Simulation summary

Crystal  Case  Method  Remark  Net Co growth per cycle (100 °C) [atoms/nm²]  Net Si growth per cycle (100 °C) [atoms/nm²]
thermal ALD of CoSi2 on Co/Si-terminated CoSi2(110) from Co2(CO)8, then Si2Cl6, then H2  doses: 10 Pa for 2 s then 100 Pa for 10 s then 100 Pa for 10 s, with 5 s purges  a mean-field microkinetic model on optB88-vdW//rev-vdW-DF2 (worse than guessing on published processes)  this model missed its lab check; growth from the precursor alone may be false; the model has no sink for the precursor's carbon, so any that stays limits growth; no growth of CoSi2; that may be false, as this functional puts deposition too far uphill  0.0092  0.00